1. Cu4Rh2Al9 (R3): SOGGA11 formation energy -0.6 eV per atom